1. H-covered Si(001) 2×1 with one Ga atom bonded to the first atom as its dimer partner, reaction H* + H* → H2(g) (recombinative desorption) at neighbouring atoms of two dimers in one row (Si-H and Si-H), no H on Ga, 2.36 nm² cell: RPBE//r²SCAN+rVV10 (remark: r2SCAN+rVV10 missed its lab check on barriers) forward reaction barrier, Ea,fwd 2.06 eV, backward barrier from the adsorbed products 0.00 eV, overall energy barrier including desorption (largest rise from any state to a later one) 2.06 eV
2. O_i in a-InGaZnO4 (quench rate 3 K/ps), at a site where it rests at charge 0 as a peroxide ion, with O bonded to Ga at 1.98 Å, In at 2.39 Å, In at 2.48 Å, and O bonded to Zn at 2.09 Å, Zn at 2.12 Å, Ga at 2.13 Å: HSE06 (relaxed in HSE06) (remark: a learned potential made the glass; not checked against measurements, and a related check on crystals missed; one site in one model; includes a lasting rearrangement of the glass) correlation energy U -0.97 eV
3. 2H-tungsten diselenide, hydrogen interstitial defect paired with a hydrogen interstitial defect (H_{i}–H_{i}), 2H polytype, at the measured lattice, charge 0, Ci but nearly C2h symmetry, local vibrational mode: the 2nd highest of 5, mainly a rattling of the whole H2 molecule: RPBE ω_harm 699 cm^-1
4. W_Ga + H near the interface of amorphous Al2O3 on amorphous InGaZnO4, 2.4 Å into the amorphous InGaZnO4 from interface 1: HSE06 hybrid DFT (remark: one site in one model; not checked against measurements) ΔE_pass relative to H2 molecules, EF at mid-gap of a-InGaZnO4 (negative = exothermic) -1.93 eV
5. tetragonal rutile tin dioxide, substitutional nitrogen on the oxygen site (N_{O}), charge +3, spin 1, about C1 symmetry, nucleus: Sn with 5 O at 1.97 to 2.07 Å, 2.56 Å from the atom with the most spin: DD-PBE0 on HSE06 geometries (remark: this charge is never the stable one; the isotropic part lacks core polarization) isotropic ¹¹⁹Sn hyperfine coupling constant A_iso 81.4 MHz, anisotropic ¹¹⁹Sn hyperfine coupling constant b (A∥ = a + 2b) -5.57 MHz
6. surface decomposition of SiI3OH* to SiI2OH* + I* on the Si termination of tetragonal-phase WSi2(112): optB88-vdW//rev-vdW-DF2 (remark: not checked against measurements) ΔrE for separately adsorbed species -1.56 eV
7. phosphorus-doped oxide (PSG) with 1 P per 8 Si (Si32P4O74 cell), reaction P-O + H2 → P-H + H-O of one molecule with one P-O bond, lowest found in a search over such bonds: r²SCAN+rVV10 (remark: this method missed its lab check on reaction energies; the glass is a bond-switching model) reaction energy relative to the gas-phase molecule and the pristine glass (negative = exothermic) -0.14 eV
8. adsorbed SiH(CH3)3 on Ir(111): detailed balance with unit sticking on r²SCAN+rVV10//rev-vdW-DF2 (remark: the same calculation in rev-vdW-DF2 missed its lab check on binding energies) log₁₀ of the desorption rate coefficient in s⁻¹ at 200 °C 9.2, log₁₀ of the desorption rate coefficient in s⁻¹ at 300 °C 10.2, log₁₀ of the desorption rate coefficient in s⁻¹ at 400 °C 10.8
9. gas-phase dissociative electron attachment e⁻ + AlH3(SMe2) → AlH2(SMe2)⁻ + H: ωB97M-V//ωB97X-D3(BJ) (remark: not checked against measurements) thermochemical threshold Eth(0 K) 3.05 eV
10. a free-standing (010) film of 6 cation layers cut from non-polar orthorhombic (Pbcn) Hf0.5Zr0.5O2, indexed on a 4.9 × 5.7 × 5.2 Å cell, Hf and Zr in alternate planes, bare: r²SCAN+rVV10 (remark: not checked against measurements) E_surf (mean of both faces) 1.63 J m⁻², ΔE vs. bulk monoclinic (P21/c) 568.0 meV per cation, energy of the uncleaved crystal above the bulk monoclinic phase (space group P21/c) 131.9 meV per cation, absolute value of the vacuum-level discontinuity across the film 0.32 eV
11. reaction W(N(CH3)2)2* → W(CH3NCH2)(N(CH3)2)* + H* on W(110): r²SCAN+rVV10//rev-vdW-DF2 (remark: this method puts whole depositions too far uphill) ΔrE for separately adsorbed species -0.92 eV
12. α-beryllium oxide, sodium interstitial defect (Na_{i}): r2SCAN meta-GGA sodium Bader net charge at a total defect charge of +1 0.80 e